Simulation summary

Task: estimate the HSE06 result for W replacing Hf in HfV4Zr (F-43m) (1 in 4).
Answer: density of states within about 0.4 eV of the Fermi level 1.393 states/eV per atom

Q: What does r2SCAN give for Ni replacing Mn in manganese aluminum (P4/mmm) (25% Ni)?
A: The density of states within about 0.4 eV of the Fermi level is 0.527 states/eV per atom, the spin polarisation near the Fermi level is -18.50 %, the net spin moment of the cell is 8.714 μB and the largest spin moment on one atom is 3.002 μB.

Q: What does r²SCAN-L give for Fe2HgPd12Zn (I4/mmm)?
A: The density of states within about 0.4 eV of the Fermi level is 0.834 states/eV per atom, the spin polarisation near the Fermi level is -20.30 % and the largest spin moment on one atom is 3.303 μB.

Q: What does r2SCAN give for the neutral In self-interstitial in Au2BaIn (R-3m) (32-atom cell)?
A: The density of states within about 0.4 eV of the Fermi level is 0.532 states/eV per atom.

Task: estimate the mBEEF result for Ge replacing In in HfIn2Pd (P4/mmm) (1 in 16).
Answer: density of states within about 0.4 eV of the Fermi level 0.388 states/eV per atom

Task: estimate the r2SCAN result for AuCu2GaTe4 (I-42m).
Answer: density of states within about 0.4 eV of the Fermi level 0.524 states/eV per atom

Task: estimate the HSE12s result for the neutral In vacancy (site 4 of 6) in AlAs4In6P3 (Cm) (42-atom cell) (remark: doubtful: the cells may differ in a second way, such as a distortion that only some of them made, so their differences needn't come from the stated change).
Answer: density of states within about 0.4 eV of the Fermi level 0.367 states/eV per atom

Q: What does optB88-vdW give for O11Sr4Ti4 (Pmm2)?
A: The density of states within about 0.4 eV of the Fermi level is 0.291 states/eV per atom, the spin polarisation near the Fermi level is 6.87 % and the largest spin moment on one atom is 0.312 μB.

Task: estimate the PBEsol result for Ag2Ca (C2/c).
Answer: density of states within about 0.4 eV of the Fermi level 0.392 states/eV per atom

Q: What does HSE06 give for Pt replacing Pd (site 2 of 3) in Ba2Pd4Sb3Sn (C222) (1 in 12)?
A: The density of states within about 0.4 eV of the Fermi level is 0.422 states/eV per atom.

Task: estimate the SCAN+rVV10 result for Rh5Sb4Sr2 (Fmmm).
Answer: density of states within about 0.4 eV of the Fermi level 0.511 states/eV per atom

Q: What does r2SCAN give for CrTi3TaC5 (R3m)?
A: The density of states within about 0.4 eV of the Fermi level is 0.287 states/eV per atom, the spin polarisation near the Fermi level is 39.60 % and the largest spin moment on one atom is 2.120 μB.